Simulation summary

According to optB86b-vdW, a van der Waals heterostructure of monolayer BN on polar monolayer Ga2Se3 (α-In2Se3 structure) (√7×√7 on √3×√3 cells, rotated by 11°, the polar layer strained to fit, the polar layer's dipole towards BN, which lies on its fourfold side) (remark: not checked against measurements) has a VBM relative to the vacuum level above of -4.956 eV and a conduction band minimum relative to the top vacuum level of -4.047 eV.
According to r2SCAN+rVV10, an antiparallel bilayer of H-WTe2 on H-MoTe2 in AbA CbC stacking (sites lettered from the bottom, anions in capitals, strained to a common lattice) (remark: not checked against measurements) has an E_VBM(K) − E_vac (top side) of -4.879 eV, a layer 1 contribution to the VBM (layers counted from the bottom) of 1 %, a layer 2 contribution to the VBM (layers counted from the bottom) of 99 %, a K-point conduction-band minimum (CBM) measured from the upper-surface vacuum level of -3.868 eV, a fraction of the CBM probability density in layer 1 from the bottom of 100 % and a fraction of the CBM probability density in layer 2 from the bottom of 0.00 %.
At the optB86b-vdW level, a bilayer van der Waals heterostructure of HfS2 on ZrS2 in the antiparallel AbC AcB configuration (sites lettered from the bottom, anions in capitals, strained to a common lattice) (remark: not checked against measurements) shows a VBM relative to the vacuum level above of -6.447 eV and a conduction band minimum relative to the top vacuum level of -5.418 eV.
At the rev-vdW-DF2 level, a stack of α-In2Se3-type Ga2Se3 (fourfold side up), α-In2Se3-type Ga2Se3 (fourfold side down) and α-In2Se3-type Ga2Se3 (fourfold side down) (bottom to top) in AcBbA BcCaB CaAbC stacking (sites lettered from the bottom, anions in capitals) (remark: not checked against measurements; rough, as the gap is nearly or fully closed) shows a VBM relative to the vacuum level above of -6.178 eV and a conduction band minimum relative to the top vacuum level of -6.213 eV.
At the optB86b-vdW level, a SnS2 monolayer on a polar CuInP2Se6 monolayer (√3×√3 on 1×1 cells, rotated by 30°, the polar layer strained to fit, the polar layer's dipole away from SnS2, which lies on its side without the Cu) (remark: not checked against measurements) shows a VBM relative to the vacuum level above of -5.930 eV and a conduction band minimum relative to the top vacuum level of -5.346 eV.
At the rev-vdW-DF2 level, a 5-layer stack of BN in Ab Bc Ab Bc Ca stacking (sites lettered from the bottom, anions in capitals) (remark: not checked against measurements) shows a VBM relative to the vacuum level above of -5.762 eV and a conduction band minimum relative to the top vacuum level of -1.580 eV.
At the optB86b-vdW level, a stack of α-In2Se3-type In2S3 (fourfold side up), α-In2Se3-type In2S3 (fourfold side up) and α-In2Se3-type In2S3 (fourfold side down) (bottom to top) in AcBbA BaCcB CaAbC stacking (sites lettered from the bottom, anions in capitals) (remark: not checked against measurements; rough, as the gap is nearly or fully closed) shows a VBM relative to the vacuum level above of -6.132 eV and a conduction band minimum relative to the top vacuum level of -6.173 eV.
At the optB86b-vdW level, monolayer PtS2 on a polar monolayer of α-In2Se3 (2×2 on √3×√3 cells, rotated by 30°, the polar layer strained to fit, the polar layer's dipole away from PtS2, which lies on its sixfold side) (remark: not checked against measurements) shows a VBM relative to the vacuum level above of -6.322 eV and a conduction band minimum relative to the top vacuum level of -5.714 eV.
According to DFT-LDA, a 5-layer stack of WS2 in AbA CaC AcA BaB AbA stacking (sites lettered from the bottom, anions in capitals) (remark: not checked against measurements) has a VBM relative to the vacuum level above of -5.218 eV and a conduction band minimum relative to the top vacuum level of -4.293 eV.
According to rev-vdW-DF2 with spin-orbit coupling, a 5-layer stack of MoS2 in AbA BcB CbC AcA CbC stacking (sites lettered from the bottom, anions in capitals) (remark: not checked against measurements) has an energy of the valence band top at the Gamma point measured from the vacuum level above of -5.549 eV, a layer 1 contribution to the VBM (layers counted from the bottom) of 6 %, a layer 2 contribution to the VBM (layers counted from the bottom) of 28 %, a layer 3 contribution to the VBM (layers counted from the bottom) of 39 %, a layer 4 contribution to the VBM (layers counted from the bottom) of 22 % and a layer 5 contribution to the VBM (layers counted from the bottom) of 5 %.
At the HSE06 on r2SCAN+rVV10 geometries level, a 5-layer stack of WSe2 in AbA CaC AcA CaC AcA stacking (sites lettered from the bottom, anions in capitals) (remark: not checked against measurements) shows an energy of the valence band top at the Gamma point measured from the vacuum level above of -5.242 eV, a layer 1 contribution to the VBM (layers counted from the bottom) of 7 %, a layer 2 contribution to the VBM (layers counted from the bottom) of 28 %, a layer 3 contribution to the VBM (layers counted from the bottom) of 36 %, a layer 4 contribution to the VBM (layers counted from the bottom) of 24 % and a layer 5 contribution to the VBM (layers counted from the bottom) of 5 %.
At the rev-vdW-DF2 with spin-orbit coupling level, a MoS2/WS2/WS2 van der Waals heterostructure (bottom/middle/top) in the AbA/CaC/AbA configuration (sites lettered from the bottom, anions in capitals, strained to a common lattice) (remark: not checked against measurements) shows an energy of the valence band top at the Gamma point measured from the vacuum level above of -5.477 eV, a layer 1 contribution to the VBM (layers counted from the bottom) of 16 %, a layer 2 contribution to the VBM (layers counted from the bottom) of 58 %, a layer 3 contribution to the VBM (layers counted from the bottom) of 26 %, a conduction-band minimum (CBM) located 0.53 of the way from Γ to K, measured from the upper-surface vacuum level of -4.427 eV and a fraction of the CBM probability density in layer 1 from the bottom of 40 %.
At the rev-vdW-DF2 with spin-orbit coupling level, a bilayer of WSSe (Se-W-S from the bottom) on MoSSe (S-Mo-Se from the bottom) in AbA CbC stacking (sites lettered from the bottom, anions in capitals, strained to a common lattice) (remark: not checked against measurements) shows an E_VBM(K) − E_vac (top side) of -5.791 eV, a layer 1 contribution to the VBM (layers counted from the bottom) of 1 %, a layer 2 contribution to the VBM (layers counted from the bottom) of 99 %, a conduction-band minimum (CBM) located 0.55 of the way from Γ to K, measured from the upper-surface vacuum level of -4.630 eV, a fraction of the CBM probability density in layer 1 from the bottom of 66 % and a fraction of the CBM probability density in layer 2 from the bottom of 34 %.
At the optB86b-vdW level, a WS2 monolayer on a polar CuInP2S6 monolayer (2×2 on 1×1 cells, the polar layer strained to fit, the polar layer's dipole towards WS2, which lies on its side with the Cu) (remark: not checked against measurements) shows a VBM relative to the vacuum level above of -5.892 eV and a conduction band minimum relative to the top vacuum level of -4.779 eV.
At the r2SCAN+rVV10 level, an AbbA CbA-stacked antiparallel heterobilayer of PtSe2 on GaSe (sites lettered from the bottom, anions in capitals, strained to a common lattice) (remark: not checked against measurements) shows an E_VBM relative to the top-surface vacuum level, at k = Γ + 0.21(K − Γ) of -5.741 eV, a layer 1 contribution to the VBM (layers counted from the bottom) of 42 %, a layer 2 contribution to the VBM (layers counted from the bottom) of 58 %, a vacuum-aligned CBM (top-side vacuum, 0.48 of the way from Γ to M) of -4.402 eV, a fraction of the CBM probability density in layer 1 from the bottom of 5 % and a fraction of the CBM probability density in layer 2 from the bottom of 95 %.
According to rev-vdW-DF2 with spin-orbit coupling, a van der Waals heterostructure of monolayer SnSe2 on polar monolayer In2S3 (α-In2Se3 structure) (1×1 on 1×1 cells, the polar layer strained to fit, the polar layer's dipole towards SnSe2, which lies on its fourfold side) (remark: not checked against measurements) has an energy of the valence band top at the Gamma point measured from the vacuum level above of -5.706 eV, a layer 1 contribution to the VBM (layers counted from the bottom) of 100 %, a layer 2 contribution to the VBM (layers counted from the bottom) of 0.00 %, an E_CBM(M) − E_vac (top side) of -5.426 eV, a fraction of the CBM probability density in layer 1 from the bottom of 5 % and a fraction of the CBM probability density in layer 2 from the bottom of 95 %.